DFT (r2SCAN) gives Zr₆MoIn₅ (space group #10) an interband ε2 (3 eV) of 16 and an interband ε2 (5 eV) of 9.8.
DFT (r2SCAN) predicts that MgRhP (space group P-62m) has a wavelength (dip in reflectance) of 480 nm and a reflectance (dip in reflectance) of 34 %.
DFT (r2SCAN) gives Mn₃Sn₂Se₂ (space group #166) a bulk modulus of 46 GPa.
r2SCAN+U gives MnNb2O6 (space group Pbcn) a bulk modulus of 147 GPa.
hybrid DFT (HSE06) predicts that Cs₃As₂F₉ (space group #164) has a calculated least direct gap of 4.89 eV and a calculated band gap with spin-orbit coupling of 4.71 eV.
DFT (r2SCAN) gives Y6NiS5 (space group C2/m) a states at the Fermi level of 0.27 per eV per atom.
r2SCAN+U+rVV10 gives Tl₂FeCl₄ (space group #4) an electrons per atom (filled shells, Tl 6s) of 1.9, a band centre from the valence band top (filled shells, Tl 6s) of -3.78 eV, an electrons per atom (filled shells, Tl 6p) of 0.7, an electrons per atom (filled shells, Fe 3d) of 6.2, a band centre from the valence band top (filled shells, Fe 3d) of -3.67 eV and an electrons per atom (filled shells, Cl 3p) of 5.5.
DFT (r2SCAN) predicts that Sr₂Zn₄In₃Sn (space group #115) has a states at the Fermi level per eV per atom of its element (Sr 4d) of 0.37, a states at the Fermi level per eV per atom of its element (Zn 3d) of 0.010, a states at the Fermi level per eV per atom of its element (In 5s) of 0.059, a states at the Fermi level per eV per atom of its element (In 5p) of 0.50, a states at the Fermi level per eV per atom of its element (Sn 5s) of 0.075 and a states at the Fermi level per eV per atom of its element (Sn 5p) of 0.38.
DFT (r2SCAN) predicts that LaYMg₆ (space group #187) has a mean Bader charge (La) of 0.59 e, a mean Bader charge (Y) of 1.08 e and a mean Bader charge (Mg) of -0.28 e.
DFT (r2SCAN) gives MnFe₂Co₃ (space group #123) a mean Bader basin volume (Mn) of 11.0 Å³, a mean Bader basin volume (Fe) of 10.8 Å³ and a mean Bader basin volume (Co) of 12.2 Å³.
DFT (r2SCAN) gives BiInF4 (space group I41/amd) a formation energy of -2.24 eV per atom.
DFT (r2SCAN) gives EuMgSi2O6 (space group C2/c) an electron density of states mass of 0.27 m_e, an effective density of conduction states at 300 K of 3.5e+18 per cm³, a distance to the next conduction band of its spin of 1.53 eV, a distance to the conduction bottom of the other spin of 0.23 eV and a distance to the next valence band of its spin of 0.00 eV.
DFT (r2SCAN) gives ZrTaZn₄ (space group #216) a permittivity at 633 nm (ε1) of -1.5 and a permittivity at 633 nm (ε2) of 18.
DFT (r2SCAN) gives ScPd15Cu4 (space group P4/mmm) a reflectance (450 nm) of 61 %, a reflectance (550 nm) of 63 %, a reflectance (633 nm) of 65 % and a reflectance (650 nm) of 65 %.
DFT (r2SCAN) gives AgInMoO₅ (space group #15) a mean Bader basin volume (Ag) of 20.0 Å³, a mean Bader basin volume (In) of 11.9 Å³, a mean Bader basin volume (Mo) of 11.0 Å³ and a mean Bader basin volume (O) of 15.3 Å³.
DFT (r2SCAN) predicts that LaCr2C2 (space group I4/mmm) has a states at the Fermi level per eV per atom of its element (La 5d) of 0.34, a states at the Fermi level per eV per atom of its element (La 4f) of 0.082, a states at the Fermi level per eV per atom of its element (Cr 3d) of 0.66 and a states at the Fermi level per eV per atom of its element (C 2p) of 0.12.
hybrid DFT (HSE06) gives Ba2NiSbN (space group P4/mmm) a calculated band gap of 0.00 eV.
r2SCAN+rVV10 shifted to the HSE06 gap predicts that Cd3Ga2Te6 (space group C2) has a refractive index at long wavelengths of 2.85, an electronic permittivity of 8.11, a refractive index at 589 nm of 3.28, a birefringence at long wavelengths of 0.052, a birefringence at 589 nm of 0.050 and an onset of direct absorption at 1 per μm of 1.62 eV.
r2SCAN shifted to the HSE06 gap + spin-orbit coupling gives CsPaF₆ (space group #148) a refractive index at 589 nm (across c) of 1.51 and a refractive index at 589 nm (along c) of 1.53.
DFT (r2SCAN) gives LaNiRhGaSb (space group P4/nmm) a states at Fermi level with spin-orbit coupling of 0.53 per eV per atom.
DFT (r2SCAN) predicts that AgPd₄Se₈ (space group #216) has a mean Bader charge (Ag) of 0.32 e, a mean Bader charge (Pd) of 0.33 e and a mean Bader charge (Se) of -0.20 e.
DFT (r2SCAN) gives Pt2ZnAl3 (space group Pmc21) an interband ε2 (0.5 eV) of 26, an interband ε2 (0.75 eV) of 20, an interband ε2 (1 eV) of 22, an interband ε2 (1.25 eV) of 19, an interband ε2 (1.5 eV) of 17 and an interband ε2 (2 eV) of 15.
r2SCAN+rVV10 shifted to the HSE06 gap gives C₈H₆BrNS (space group #19) a refractive index at long wavelengths of 1.97, an electronic permittivity of 3.86, a refractive index at 589 nm of 2.13, a birefringence at long wavelengths of 0.304, a birefringence at 589 nm of 0.499 and a Abbe number of 5.6.
r2SCAN shifted to the HSE06 gap gives CaMg₃O₄ (space group #65) an onset of direct absorption at 1 per μm of 5.87 eV, a calculated onset above band gap of 0.06 eV, an onset of direct absorption at 10 per μm of 6.70 eV, a direct absorption at 589 nm of 0.00 per μm and an efficiency of an ideal solar cell 0.5 μm thick by direct absorption of 0.0 %.
DFT (r2SCAN) predicts that Fr₅ReO₆ (space group #12) has a mean Bader charge (Fr) of 0.85 e, a mean Bader charge (Re) of 3.06 e and a mean Bader charge (O) of -1.22 e.
r2SCAN+rVV10 predicts that C6H4KN3O3S (space group P212121) has an elastic constant (C44) of 7.3 GPa, an elastic constant (C55) of 10.1 GPa and an elastic constant (C66) of 13.6 GPa.
DFT (r2SCAN) predicts that SrIn₂Ga₂ (space group #139) has a states at the Fermi level of 0.20 per eV per atom.
r2SCAN+rVV10 gives Rb2U2HfSe6 (space group C2/m) a mean Bader basin volume (Rb) of 29.2 Å³, a mean Bader basin volume (U) of 22.2 Å³, a mean Bader basin volume (Hf) of 13.8 Å³ and a mean Bader basin volume (Se) of 37.3 Å³.
DFT (r2SCAN) predicts that SmScGe2O7 (space group C2) has an electron density of states mass of 0.48 m_e, an effective density of conduction states at 300 K of 8.4e+18 per cm³, a distance to the next conduction band of 0.94 eV, a hole mass of 2.4 m_e, a hole density of states mass of 3.7 m_e and an effective density of valence states at 300 K of 1.8e+20 per cm³.
GW (G0W0 from r2SCAN) predicts that α-cristobalite GeO2 (space group P41212) has a calculated least direct gap of 6.79 eV, a quasiparticle weight at valence top of 0.78, a quasiparticle weight at conduction bottom of 0.85, a calculated band gap with spin-orbit coupling of 6.79 eV and a calculated least direct gap with spin-orbit coupling of 6.79 eV. As measured, GeO2 (rutile, P42/mnm) has a band gap of 4.6 eV.
DFT (r2SCAN) predicts that InHfSbO₆ (space group #163) has a field gradient Vzz (In) of 1.40 ×10²¹ V/m², a field gradient's asymmetry (In) of 0.00, a quadrupole coupling size (In) of 26.2 MHz, a highest NQR line (In) of 4.36 MHz, a field gradient Vzz (Hf) of 20.7 ×10²¹ V/m² and a field gradient's asymmetry (Hf) of 0.00.
r2SCAN+rVV10 gives Ba₂Au₂P (space group #12) an interband ε2 (3 eV) of 8.9 and an interband ε2 (5 eV) of 5.3.